crystal & symmetry & method & result \\
\hline
AuBe & P2$_1$3 & DFT-r2SCAN & bulk modulus 160 GPa \\
La$_3$N$_2$Sb & Pmmn & DFT-r2SCAN & hole mass (along a) 0.14 m_e; hole mass (along c) 0.46 m_e; hole mass (along b) 1.9 m_e \\